Relaxed structures from a DFT study of Ga at the Σ17 (410)[001] symmetric tilt grain boundary in fcc Cu

They can include metastable forms and reference structures, such as a clean host or a free molecule. Learned potentials proposed many of the starting structures, and made any amorphous part.

A periodic cell (Cu161Ga), relaxed in r2SCAN with the first 27 atoms held:
162
Lattice="5.3635 -7.3714 0 5.3635 7.3714 0 0 0 23.923" pbc="T T T"
Cu 3.576 -4.219 0
Cu 7.151 -4.219 0
Cu 1.788 -2.368 0
Cu 5.363 -2.368 0
Cu 8.939 -2.368 0
Cu 3.576 -0.563 0
Cu 7.151 -0.563 0
Cu 5.363 3.152 0
Cu 5.363 6.808 0
Cu 5.363 -5.794 1.153
Cu 3.576 1.577 1.153
Cu 7.151 1.577 1.153
Cu 1.788 -0.205 1.53
Cu 5.363 -0.205 1.53
Cu 8.939 -0.205 1.53
Cu 3.576 -2.046 1.851
Cu 7.151 -2.046 1.851
Cu 5.363 5.325 1.851
Cu 3.576 -2.046 22.072
Cu 7.151 -2.046 22.072
Cu 5.363 5.325 22.072
Cu 1.788 -0.205 22.393
Cu 5.363 -0.205 22.393
Cu 8.939 -0.205 22.393
Cu 5.363 -5.794 22.77
Cu 3.576 1.577 22.77
Cu 7.151 1.577 22.77
Cu 5.364 -3.661 2.193
Cu 3.575 3.71 2.192
Cu 7.152 3.71 2.192
Cu 1.788 2.006 2.732
Cu 5.363 2.006 2.731
Cu 8.94 2.006 2.732
Cu 5.365 -7.179 3.202
Cu 3.576 0.191 3.202
Cu 7.152 0.191 3.202
Cu 1.79 -1.552 3.609
Cu 5.366 -1.552 3.609
Cu 8.942 -1.552 3.608
Cu 3.577 -3.252 4.021
Cu 7.153 -3.252 4.021
Cu 5.365 4.118 4.02
Cu 5.366 -4.969 4.433
Cu 3.578 2.402 4.431
Cu 7.153 2.402 4.43
Cu 1.791 0.649 4.889
Cu 5.367 0.65 4.887
Cu 8.942 0.65 4.888
Cu 3.579 -1.1 5.346
Cu 7.157 -1.099 5.346
Cu 5.368 6.272 5.345
Cu 5.369 -2.827 5.771
Cu 3.582 4.543 5.769
Cu 7.155 4.544 5.769
Cu 7.159 -4.552 6.177
Cu 3.578 -4.55 6.177
Cu 5.369 2.82 6.176
Cu 5.37 -6.277 6.601
Cu 3.582 1.094 6.603
Cu 7.156 1.095 6.602
Cu 1.794 -0.653 7.057
Cu 5.37 -0.651 7.053
Cu 8.948 -0.653 7.056
Cu 3.579 -2.407 7.513
Cu 7.163 -2.408 7.51
Cu 5.372 4.963 7.512
Cu 5.371 -4.126 7.921
Cu 3.589 3.246 7.927
Cu 7.153 3.246 7.928
Cu 1.798 1.543 8.341
Cu 5.37 1.545 8.343
Cu 8.944 1.544 8.339
Cu 3.584 -0.199 8.748
Cu 7.161 -0.199 8.746
Cu 5.373 7.174 8.747
Cu 1.792 -2.008 9.215
Cu 5.375 -2.002 9.196
Cu 8.954 -2.007 9.21
Cu 3.573 -3.718 9.734
Cu 7.172 -3.717 9.735
Cu 5.372 3.659 9.767
Cu 5.373 -5.343 10.09
Cu 3.587 2.037 10.104
Cu 7.158 2.038 10.103
Cu 1.799 0.198 10.427
Cu 5.376 0.201 10.422
Cu 8.948 0.202 10.424
Cu 3.581 -1.584 10.799
Cu 7.175 -1.583 10.8
Cu 5.369 5.798 10.805
Cu 5.372 -6.807 11.958
Ga 5.376 -3.139 11.968
Cu 3.586 0.556 11.957
Cu 7.164 0.558 11.958
Cu 5.373 2.349 11.959
Cu 1.805 2.368 11.959
Cu 8.941 2.372 11.959
Cu 3.625 4.212 11.981
Cu 7.119 4.214 11.95
Cu 3.578 -1.586 13.119
Cu 7.164 -1.584 13.12
Cu 5.376 5.797 13.116
Cu 1.799 0.201 13.491
Cu 5.373 0.205 13.497
Cu 8.946 0.199 13.493
Cu 5.372 -5.346 13.829
Cu 3.586 2.037 13.813
Cu 7.16 2.035 13.815
Cu 3.573 -3.72 14.188
Cu 7.168 -3.719 14.185
Cu 5.372 3.657 14.155
Cu 1.793 -2.009 14.707
Cu 5.37 -2 14.727
Cu 8.952 -2.009 14.704
Cu 3.583 -0.199 15.172
Cu 7.159 -0.201 15.173
Cu 5.372 7.172 15.172
Cu 1.798 1.542 15.581
Cu 5.37 1.545 15.58
Cu 8.944 1.541 15.582
Cu 5.371 -4.128 16
Cu 3.588 3.244 15.99
Cu 7.153 3.244 15.992
Cu 3.578 -2.407 16.41
Cu 7.163 -2.407 16.409
Cu 5.37 4.962 16.406
Cu 1.792 -0.654 16.865
Cu 5.369 -0.652 16.869
Cu 8.947 -0.654 16.864
Cu 5.369 -6.278 17.32
Cu 3.581 1.093 17.318
Cu 7.156 1.093 17.319
Cu 3.578 -4.55 17.745
Cu 7.159 -4.551 17.744
Cu 5.368 2.82 17.745
Cu 5.368 -2.827 18.151
Cu 3.581 4.542 18.15
Cu 7.154 4.543 18.151
Cu 3.578 -1.099 18.576
Cu 7.157 -1.099 18.576
Cu 5.367 6.272 18.576
Cu 1.791 0.649 19.032
Cu 5.367 0.649 19.033
Cu 8.943 0.65 19.032
Cu 5.366 -4.969 19.489
Cu 3.578 2.401 19.49
Cu 7.153 2.401 19.491
Cu 3.578 -3.252 19.902
Cu 7.153 -3.252 19.901
Cu 5.365 4.119 19.902
Cu 1.789 -1.552 20.312
Cu 5.365 -1.551 20.312
Cu 8.941 -1.552 20.311
Cu 5.364 -7.18 20.72
Cu 3.577 0.192 20.721
Cu 7.153 0.192 20.72
Cu 1.788 2.006 21.19
Cu 5.364 2.006 21.191
Cu 8.94 2.006 21.19
Cu 5.364 -3.661 21.73
Cu 3.576 3.71 21.728
Cu 7.152 3.71 21.729

A periodic cell (Cu161Ga), relaxed in r2SCAN with the first 27 atoms held:
162
Lattice="5.3635 -7.3714 0 5.3635 7.3714 0 0 0 23.923" pbc="T T T"
Cu 3.576 -4.219 0
Cu 7.151 -4.219 0
Cu 1.788 -2.368 0
Cu 5.363 -2.368 0
Cu 8.939 -2.368 0
Cu 3.576 -0.563 0
Cu 7.151 -0.563 0
Cu 5.363 3.152 0
Cu 5.363 6.808 0
Cu 5.363 -5.794 1.153
Cu 3.576 1.577 1.153
Cu 7.151 1.577 1.153
Cu 1.788 -0.205 1.53
Cu 5.363 -0.205 1.53
Cu 8.939 -0.205 1.53
Cu 3.576 -2.046 1.851
Cu 7.151 -2.046 1.851
Cu 5.363 5.325 1.851
Cu 3.576 -2.046 22.072
Cu 7.151 -2.046 22.072
Cu 5.363 5.325 22.072
Cu 1.788 -0.205 22.393
Cu 5.363 -0.205 22.393
Cu 8.939 -0.205 22.393
Cu 5.363 -5.794 22.77
Cu 3.576 1.577 22.77
Cu 7.151 1.577 22.77
Cu 5.365 -3.662 2.192
Cu 3.575 3.709 2.191
Cu 7.151 3.709 2.191
Cu 1.788 2.005 2.733
Cu 5.363 2.004 2.731
Cu 8.94 2.005 2.73
Cu 5.365 -7.181 3.201
Cu 3.576 0.19 3.201
Cu 7.153 0.189 3.201
Cu 1.79 -1.554 3.608
Cu 5.365 -1.554 3.609
Cu 8.942 -1.554 3.609
Cu 3.578 -3.255 4.018
Cu 7.154 -3.254 4.022
Cu 5.365 4.116 4.019
Cu 5.366 -4.971 4.431
Cu 3.578 2.4 4.431
Cu 7.154 2.398 4.428
Cu 1.79 0.646 4.888
Cu 5.366 0.646 4.885
Cu 8.943 0.647 4.886
Cu 3.578 -1.103 5.345
Cu 7.156 -1.102 5.345
Cu 5.37 6.268 5.345
Cu 5.365 -2.83 5.769
Cu 3.584 4.54 5.769
Cu 7.157 4.538 5.766
Cu 3.578 -4.556 6.174
Cu 7.157 -4.556 6.175
Cu 5.371 2.815 6.173
Cu 5.369 -6.283 6.599
Cu 3.581 1.089 6.598
Cu 7.157 1.09 6.599
Cu 1.795 -0.661 7.059
Cu 5.368 -0.656 7.055
Cu 8.949 -0.657 7.055
Cu 3.578 -2.414 7.512
Cu 7.159 -2.416 7.5
Cu 5.378 4.957 7.511
Cu 5.366 -4.134 7.922
Cu 3.589 3.238 7.921
Cu 7.159 3.242 7.929
Cu 1.795 1.535 8.337
Cu 5.372 1.543 8.337
Cu 8.946 1.542 8.337
Cu 3.583 -0.204 8.748
Cu 7.161 -0.197 8.746
Cu 5.375 7.166 8.748
Cu 1.799 -2.017 9.224
Cu 5.363 -2.014 9.203
Cu 8.96 -2.015 9.204
Cu 7.16 -3.735 9.726
Cu 3.588 -3.718 9.76
Cu 5.371 3.654 9.761
Cu 5.373 -5.335 10.102
Cu 3.584 2.037 10.101
Cu 7.162 2.046 10.105
Cu 1.798 0.198 10.428
Cu 5.362 0.214 10.419
Cu 8.962 0.214 10.42
Cu 3.589 -1.584 10.812
Ga 7.16 -1.621 10.833
Cu 5.375 5.787 10.812
Cu 5.376 -6.808 11.962
Cu 3.584 0.564 11.961
Cu 7.162 0.559 11.959
Cu 1.796 2.364 11.961
Cu 5.379 2.36 11.961
Cu 8.944 2.36 11.96
Cu 7.162 4.214 11.956
Cu 5.337 -3.181 12.077
Cu 3.62 4.191 12.064
Cu 3.569 -1.57 13.123
Cu 7.163 -1.57 13.149
Cu 5.389 5.801 13.122
Cu 1.797 0.212 13.5
Cu 5.368 0.209 13.503
Cu 8.953 0.209 13.503
Cu 5.371 -5.327 13.818
Cu 3.586 2.045 13.817
Cu 7.16 2.035 13.818
Cu 3.578 -3.711 14.158
Cu 7.16 -3.715 14.175
Cu 5.377 3.661 14.156
Cu 1.796 -2.002 14.716
Cu 5.36 -2.007 14.708
Cu 8.96 -2.007 14.709
Cu 3.581 -0.191 15.177
Cu 7.159 -0.189 15.181
Cu 5.374 7.182 15.176
Cu 1.796 1.55 15.585
Cu 5.37 1.551 15.584
Cu 8.947 1.551 15.584
Cu 5.368 -4.123 15.994
Cu 3.586 3.249 15.993
Cu 7.158 3.247 15.987
Cu 3.58 -2.405 16.409
Cu 7.158 -2.401 16.402
Cu 5.373 4.966 16.409
Cu 5.368 -0.65 16.864
Cu 8.947 -0.65 16.864
Cu 1.793 -0.649 16.869
Cu 5.369 -6.273 17.322
Cu 3.581 1.098 17.322
Cu 7.156 1.098 17.323
Cu 3.579 -4.546 17.745
Cu 7.157 -4.544 17.743
Cu 5.369 2.825 17.745
Cu 5.368 -2.824 18.15
Cu 3.579 4.547 18.149
Cu 7.155 4.544 18.152
Cu 3.579 -1.097 18.577
Cu 7.155 -1.097 18.574
Cu 5.367 6.274 18.576
Cu 1.791 0.653 19.034
Cu 5.366 0.651 19.033
Cu 8.943 0.651 19.033
Cu 5.365 -4.967 19.491
Cu 3.578 2.405 19.491
Cu 7.153 2.404 19.492
Cu 3.578 -3.25 19.903
Cu 7.153 -3.25 19.902
Cu 5.364 4.121 19.902
Cu 1.789 -1.55 20.311
Cu 5.365 -1.551 20.312
Cu 8.94 -1.551 20.311
Cu 5.365 -7.179 20.721
Cu 3.577 0.193 20.722
Cu 7.153 0.193 20.72
Cu 1.788 2.008 21.191
Cu 5.364 2.008 21.191
Cu 8.94 2.008 21.191
Cu 5.364 -3.66 21.731
Cu 3.576 3.711 21.73
Cu 7.152 3.711 21.728

A periodic cell (Cu161Ga), relaxed in r2SCAN with the first 27 atoms held:
162
Lattice="5.3635 -7.3714 0 5.3635 7.3714 0 0 0 23.923" pbc="T T T"
Cu 3.576 -4.219 0
Cu 7.151 -4.219 0
Cu 1.788 -2.368 0
Cu 5.363 -2.368 0
Cu 8.939 -2.368 0
Cu 3.576 -0.563 0
Cu 7.151 -0.563 0
Cu 5.363 3.152 0
Cu 5.363 6.808 0
Cu 5.363 -5.794 1.153
Cu 3.576 1.577 1.153
Cu 7.151 1.577 1.153
Cu 1.788 -0.205 1.53
Cu 5.363 -0.205 1.53
Cu 8.939 -0.205 1.53
Cu 3.576 -2.046 1.851
Cu 7.151 -2.046 1.851
Cu 5.363 5.325 1.851
Cu 3.576 -2.046 22.072
Cu 7.151 -2.046 22.072
Cu 5.363 5.325 22.072
Cu 1.788 -0.205 22.393
Cu 5.363 -0.205 22.393
Cu 8.939 -0.205 22.393
Cu 5.363 -5.794 22.77
Cu 3.576 1.577 22.77
Cu 7.151 1.577 22.77
Cu 5.364 -3.662 2.192
Cu 3.576 3.709 2.192
Cu 7.151 3.71 2.191
Cu 1.788 2.005 2.733
Cu 5.364 2.005 2.733
Cu 8.939 2.006 2.732
Cu 5.365 -7.18 3.203
Cu 3.577 0.191 3.202
Cu 7.152 0.191 3.202
Cu 1.791 -1.552 3.608
Cu 5.365 -1.553 3.609
Cu 8.942 -1.552 3.609
Cu 3.577 -3.252 4.02
Cu 7.154 -3.253 4.02
Cu 5.365 4.119 4.02
Cu 5.366 -4.969 4.432
Cu 3.579 2.402 4.432
Cu 7.153 2.402 4.431
Cu 1.791 0.65 4.891
Cu 5.367 0.648 4.89
Cu 8.941 0.649 4.889
Cu 3.58 -1.1 5.347
Cu 7.157 -1.101 5.346
Cu 5.369 6.272 5.346
Cu 5.368 -2.827 5.769
Cu 3.582 4.544 5.769
Cu 7.157 4.545 5.769
Cu 3.579 -4.55 6.176
Cu 7.157 -4.55 6.176
Cu 5.371 2.822 6.176
Cu 5.366 -6.277 6.601
Cu 3.584 1.094 6.601
Cu 7.157 1.094 6.602
Cu 1.796 -0.654 7.058
Cu 5.372 -0.657 7.059
Cu 8.947 -0.656 7.059
Cu 3.583 -2.406 7.514
Cu 7.159 -2.408 7.513
Cu 5.373 4.964 7.513
Cu 5.366 -4.124 7.923
Cu 3.589 3.248 7.923
Cu 7.16 3.248 7.928
Cu 1.795 1.542 8.333
Cu 5.375 1.546 8.34
Cu 8.943 1.545 8.34
Cu 3.588 -0.197 8.747
Cu 7.161 -0.203 8.745
Cu 5.371 7.173 8.747
Cu 1.798 -2.008 9.213
Cu 5.371 -2.013 9.219
Cu 8.954 -2.013 9.218
Cu 7.161 -3.709 9.732
Cu 3.578 -3.711 9.759
Cu 5.38 3.661 9.759
Cu 5.36 -5.333 10.089
Cu 3.598 2.038 10.09
Cu 7.161 2.035 10.1
Cu 1.799 0.189 10.419
Cu 5.378 0.195 10.422
Cu 8.949 0.195 10.422
Cu 3.582 -1.577 10.805
Cu 7.166 -1.579 10.803
Cu 5.379 5.796 10.806
Cu 5.367 -6.809 11.958
Cu 5.327 -3.123 11.963
Cu 3.595 0.561 11.957
Cu 7.163 0.554 11.957
Ga 1.799 2.425 11.962
Cu 5.389 2.363 11.959
Cu 8.932 2.366 11.958
Cu 7.159 4.221 11.963
Cu 3.634 4.25 11.972
Cu 3.58 -1.578 13.115
Cu 7.161 -1.58 13.117
Cu 5.379 5.795 13.116
Cu 1.798 0.19 13.499
Cu 5.376 0.198 13.494
Cu 8.947 0.196 13.494
Cu 5.359 -5.335 13.828
Cu 3.598 2.037 13.827
Cu 7.161 2.034 13.817
Cu 3.576 -3.712 14.162
Cu 7.159 -3.711 14.189
Cu 5.379 3.659 14.161
Cu 1.797 -2.009 14.708
Cu 5.368 -2.012 14.702
Cu 8.951 -2.014 14.701
Cu 3.587 -0.197 15.172
Cu 7.159 -0.202 15.173
Cu 5.37 7.173 15.172
Cu 1.796 1.542 15.59
Cu 5.375 1.544 15.58
Cu 8.943 1.544 15.581
Cu 5.365 -4.126 15.995
Cu 3.588 3.246 15.995
Cu 7.159 3.246 15.99
Cu 3.581 -2.406 16.407
Cu 7.158 -2.408 16.407
Cu 5.372 4.965 16.407
Cu 1.795 -0.653 16.864
Cu 5.369 -0.656 16.863
Cu 8.945 -0.656 16.863
Cu 5.366 -6.278 17.32
Cu 3.585 1.093 17.319
Cu 7.157 1.092 17.318
Cu 3.578 -4.551 17.744
Cu 7.157 -4.548 17.745
Cu 5.372 2.821 17.744
Cu 5.367 -2.829 18.151
Cu 3.581 4.543 18.151
Cu 7.156 4.544 18.151
Cu 3.58 -1.099 18.575
Cu 7.155 -1.1 18.575
Cu 5.368 6.273 18.575
Cu 1.791 0.65 19.03
Cu 5.368 0.647 19.031
Cu 8.941 0.648 19.032
Cu 5.365 -4.969 19.489
Cu 3.579 2.402 19.489
Cu 7.154 2.4 19.49
Cu 3.577 -3.252 19.902
Cu 7.153 -3.251 19.903
Cu 5.366 4.119 19.901
Cu 1.789 -1.551 20.311
Cu 5.365 -1.551 20.311
Cu 8.941 -1.552 20.311
Cu 5.364 -7.18 20.72
Cu 3.577 0.192 20.72
Cu 7.153 0.19 20.721
Cu 1.789 2.005 21.189
Cu 5.364 2.005 21.189
Cu 8.94 2.005 21.189
Cu 5.364 -3.661 21.729
Cu 3.576 3.71 21.728
Cu 7.152 3.71 21.729

A periodic cell (Cu161Ga), relaxed in r2SCAN with the first 27 atoms held:
162
Lattice="5.3635 -7.3714 0 5.3635 7.3714 0 0 0 23.923" pbc="T T T"
Cu 3.576 -4.219 0
Cu 7.151 -4.219 0
Cu 1.788 -2.368 0
Cu 5.363 -2.368 0
Cu 8.939 -2.368 0
Cu 3.576 -0.563 0
Cu 7.151 -0.563 0
Cu 5.363 3.152 0
Cu 5.363 6.808 0
Cu 5.363 -5.794 1.153
Cu 3.576 1.577 1.153
Cu 7.151 1.577 1.153
Cu 1.788 -0.205 1.53
Cu 5.363 -0.205 1.53
Cu 8.939 -0.205 1.53
Cu 3.576 -2.046 1.851
Cu 7.151 -2.046 1.851
Cu 5.363 5.325 1.851
Cu 3.576 -2.046 22.072
Cu 7.151 -2.046 22.072
Cu 5.363 5.325 22.072
Cu 1.788 -0.205 22.393
Cu 5.363 -0.205 22.393
Cu 8.939 -0.205 22.393
Cu 5.363 -5.794 22.77
Cu 3.576 1.577 22.77
Cu 7.151 1.577 22.77
Cu 5.364 -3.662 2.193
Cu 3.575 3.709 2.193
Cu 7.151 3.709 2.191
Cu 1.788 2.004 2.735
Cu 5.363 2.004 2.731
Cu 8.94 2.005 2.73
Cu 5.365 -7.181 3.202
Cu 3.576 0.19 3.202
Cu 7.153 0.19 3.201
Cu 1.79 -1.554 3.607
Cu 5.365 -1.554 3.608
Cu 8.943 -1.553 3.608
Cu 3.576 -3.255 4.02
Cu 7.154 -3.255 4.021
Cu 5.367 4.116 4.019
Cu 5.365 -4.972 4.433
Cu 3.579 2.398 4.433
Cu 7.154 2.398 4.428
Cu 1.791 0.645 4.89
Cu 5.365 0.646 4.887
Cu 8.943 0.647 4.888
Cu 3.577 -1.102 5.344
Cu 7.156 -1.101 5.34
Cu 5.371 6.268 5.345
Cu 5.364 -2.831 5.769
Cu 3.585 4.539 5.769
Cu 7.157 4.54 5.769
Cu 3.576 -4.557 6.175
Cu 7.156 -4.558 6.173
Cu 5.373 2.815 6.173
Cu 5.369 -6.285 6.604
Cu 3.582 1.088 6.604
Cu 7.157 1.089 6.601
Cu 1.795 -0.662 7.064
Cu 5.369 -0.655 7.051
Cu 8.948 -0.657 7.051
Cu 3.578 -2.411 7.514
Cu 7.159 -2.403 7.492
Cu 5.377 4.96 7.515
Cu 5.357 -4.133 7.92
Cu 3.596 3.239 7.92
Cu 7.159 3.243 7.929
Cu 1.795 1.524 8.343
Cu 5.375 1.538 8.342
Cu 8.943 1.536 8.342
Cu 3.587 -0.208 8.756
Cu 7.161 -0.196 8.75
Cu 5.37 7.163 8.756
Cu 1.798 -2.015 9.236
Cu 5.37 -1.998 9.2
Cu 8.952 -1.997 9.202
Cu 3.577 -3.716 9.756
Ga 7.159 -3.719 9.786
Cu 5.38 3.655 9.758
Cu 5.357 -5.353 10.101
Cu 3.6 2.021 10.101
Cu 7.162 2.037 10.107
Cu 1.798 0.175 10.445
Cu 5.377 0.201 10.432
Cu 8.947 0.198 10.434
Cu 3.61 -1.591 10.817
Cu 7.16 -1.576 10.822
Cu 5.352 5.782 10.818
Cu 7.161 4.215 11.931
Cu 5.37 -6.814 11.967
Cu 3.59 0.557 11.965
Cu 7.162 0.564 11.965
Cu 1.797 2.363 11.98
Cu 5.373 2.367 11.962
Cu 8.948 2.367 11.963
Cu 5.353 -3.15 12.123
Cu 3.604 4.224 12.114
Cu 3.559 -1.573 13.125
Cu 7.162 -1.564 13.135
Cu 5.398 5.797 13.125
Cu 1.798 0.212 13.499
Cu 5.372 0.202 13.499
Cu 8.948 0.202 13.499
Cu 5.369 -5.328 13.819
Cu 3.588 2.044 13.818
Cu 7.159 2.039 13.82
Cu 3.576 -3.712 14.164
Cu 7.16 -3.709 14.172
Cu 5.378 3.659 14.163
Cu 1.796 -2.001 14.723
Cu 5.363 -2.007 14.7
Cu 8.957 -2.008 14.7
Cu 3.583 -0.189 15.176
Cu 7.159 -0.191 15.18
Cu 5.372 7.182 15.176
Cu 5.371 1.549 15.582
Cu 8.946 1.55 15.582
Cu 1.796 1.552 15.584
Cu 5.369 -4.121 15.992
Cu 3.585 3.25 15.992
Cu 7.158 3.248 15.991
Cu 3.583 -2.404 16.409
Cu 7.158 -2.402 16.401
Cu 5.37 4.967 16.409
Cu 5.368 -0.652 16.863
Cu 8.946 -0.652 16.863
Cu 1.793 -0.647 16.869
Cu 5.368 -6.273 17.321
Cu 3.582 1.099 17.321
Cu 7.156 1.097 17.321
Cu 3.58 -4.547 17.745
Cu 7.156 -4.545 17.743
Cu 5.369 2.824 17.745
Cu 3.579 4.546 18.15
Cu 5.368 -2.825 18.15
Cu 7.156 4.546 18.151
Cu 3.58 -1.096 18.577
Cu 7.155 -1.097 18.574
Cu 5.367 6.275 18.576
Cu 1.79 0.653 19.033
Cu 5.367 0.651 19.032
Cu 8.942 0.651 19.031
Cu 5.366 -4.967 19.491
Cu 3.577 2.404 19.491
Cu 7.154 2.404 19.491
Cu 7.153 -3.251 19.902
Cu 3.578 -3.25 19.902
Cu 5.365 4.122 19.901
Cu 1.789 -1.55 20.312
Cu 5.366 -1.55 20.312
Cu 8.94 -1.55 20.311
Cu 5.364 -7.179 20.721
Cu 3.577 0.193 20.721
Cu 7.153 0.192 20.72
Cu 1.789 2.007 21.192
Cu 5.364 2.006 21.189
Cu 8.94 2.007 21.189
Cu 5.364 -3.66 21.73
Cu 3.577 3.711 21.73
Cu 7.152 3.711 21.729

A periodic cell (Cu161Ga), relaxed in r2SCAN with the first 27 atoms held:
162
Lattice="5.3635 -7.3714 0 5.3635 7.3714 0 0 0 23.923" pbc="T T T"
Cu 3.576 -4.219 0
Cu 7.151 -4.219 0
Cu 1.788 -2.368 0
Cu 5.363 -2.368 0
Cu 8.939 -2.368 0
Cu 3.576 -0.563 0
Cu 7.151 -0.563 0
Cu 5.363 3.152 0
Cu 5.363 6.808 0
Cu 5.363 -5.794 1.153
Cu 3.576 1.577 1.153
Cu 7.151 1.577 1.153
Cu 1.788 -0.205 1.53
Cu 5.363 -0.205 1.53
Cu 8.939 -0.205 1.53
Cu 3.576 -2.046 1.851
Cu 7.151 -2.046 1.851
Cu 5.363 5.325 1.851
Cu 3.576 -2.046 22.072
Cu 7.151 -2.046 22.072
Cu 5.363 5.325 22.072
Cu 1.788 -0.205 22.393
Cu 5.363 -0.205 22.393
Cu 8.939 -0.205 22.393
Cu 5.363 -5.794 22.77
Cu 3.576 1.577 22.77
Cu 7.151 1.577 22.77
Cu 5.364 -3.662 2.193
Cu 3.576 3.709 2.192
Cu 7.151 3.709 2.192
Cu 1.788 2.005 2.732
Cu 5.364 2.005 2.73
Cu 8.94 2.006 2.732
Cu 5.364 -7.18 3.201
Cu 3.577 0.189 3.201
Cu 7.153 0.19 3.202
Cu 1.789 -1.553 3.609
Cu 5.366 -1.554 3.609
Cu 8.943 -1.553 3.609
Cu 3.576 -3.255 4.021
Cu 7.155 -3.255 4.021
Cu 5.366 4.115 4.02
Cu 5.367 -4.971 4.432
Cu 3.579 2.397 4.431
Cu 7.152 2.398 4.431
Cu 1.791 0.648 4.886
Cu 5.366 0.646 4.884
Cu 8.943 0.648 4.887
Cu 3.577 -1.103 5.346
Cu 7.159 -1.104 5.346
Cu 5.368 6.271 5.345
Cu 5.369 -2.835 5.766
Cu 3.584 4.539 5.769
Cu 7.153 4.539 5.77
Cu 3.577 -4.557 6.176
Cu 7.162 -4.557 6.176
Cu 5.368 2.813 6.177
Cu 5.369 -6.279 6.6
Cu 3.583 1.089 6.603
Cu 7.155 1.088 6.602
Cu 1.795 -0.654 7.058
Cu 5.371 -0.655 7.051
Cu 8.946 -0.655 7.059
Cu 3.572 -2.416 7.51
Cu 7.171 -2.415 7.511
Cu 5.371 4.96 7.51
Cu 5.371 -4.137 7.924
Cu 3.592 3.242 7.932
Cu 7.151 3.24 7.931
Cu 1.798 1.547 8.343
Cu 5.371 1.543 8.348
Cu 8.943 1.546 8.343
Cu 5.372 7.177 8.748
Cu 3.576 -0.192 8.757
Cu 7.169 -0.192 8.758
Cu 1.779 -2.006 9.212
Cu 8.969 -2.007 9.219
Ga 5.372 -2.029 9.26
Cu 3.554 -3.726 9.769
Cu 7.19 -3.725 9.771
Cu 5.375 3.657 9.773
Cu 5.372 -5.33 10.106
Cu 3.594 2.032 10.111
Cu 7.153 2.03 10.111
Cu 1.79 0.211 10.428
Cu 8.958 0.21 10.431
Cu 5.373 0.204 10.455
Cu 3.547 -1.588 10.827
Cu 7.197 -1.585 10.827
Cu 5.379 5.798 10.815
Cu 5.375 -6.803 11.967
Cu 3.571 0.561 11.968
Cu 7.175 0.561 11.969
Cu 1.794 2.373 11.967
Cu 5.372 2.358 11.97
Cu 8.95 2.373 11.967
Cu 3.594 4.21 11.963
Cu 7.152 4.209 11.986
Cu 5.372 -3.151 12.107
Cu 3.569 -1.571 13.132
Cu 7.18 -1.572 13.131
Cu 5.37 5.796 13.121
Cu 1.791 0.208 13.505
Cu 5.372 0.2 13.487
Cu 8.955 0.21 13.503
Cu 5.373 -5.325 13.824
Cu 3.585 2.04 13.821
Cu 7.158 2.042 13.821
Cu 3.58 -3.711 14.166
Cu 7.164 -3.711 14.166
Cu 5.37 3.659 14.159
Cu 1.788 -2.006 14.709
Cu 5.373 -2.006 14.698
Cu 8.954 -2.005 14.712
Cu 3.584 -0.19 15.175
Cu 7.159 -0.19 15.174
Cu 5.371 7.18 15.178
Cu 5.371 1.548 15.579
Cu 1.795 1.552 15.585
Cu 8.946 1.552 15.585
Cu 5.371 -4.12 15.993
Cu 3.584 3.249 15.99
Cu 7.157 3.249 15.99
Cu 3.582 -2.403 16.403
Cu 7.158 -2.403 16.404
Cu 5.37 4.966 16.409
Cu 5.369 -0.652 16.861
Cu 1.794 -0.65 16.864
Cu 8.944 -0.649 16.865
Cu 5.368 -6.272 17.321
Cu 3.582 1.098 17.321
Cu 7.155 1.098 17.32
Cu 3.579 -4.545 17.744
Cu 7.157 -4.545 17.744
Cu 5.368 2.824 17.743
Cu 5.367 -2.825 18.15
Cu 3.579 4.546 18.15
Cu 7.156 4.546 18.15
Cu 3.58 -1.097 18.575
Cu 7.154 -1.097 18.575
Cu 5.368 6.275 18.575
Cu 1.791 0.652 19.032
Cu 5.367 0.65 19.031
Cu 8.942 0.652 19.032
Cu 5.365 -4.967 19.49
Cu 3.578 2.404 19.49
Cu 7.153 2.404 19.49
Cu 3.577 -3.25 19.902
Cu 7.152 -3.25 19.902
Cu 5.365 4.121 19.901
Cu 5.365 -1.551 20.311
Cu 8.94 -1.55 20.311
Cu 1.789 -1.55 20.311
Cu 5.364 -7.179 20.721
Cu 3.577 0.193 20.72
Cu 7.152 0.193 20.72
Cu 1.789 2.007 21.19
Cu 5.364 2.006 21.189
Cu 8.94 2.007 21.19
Cu 5.364 -3.661 21.73
Cu 3.576 3.711 21.729
Cu 7.152 3.711 21.729
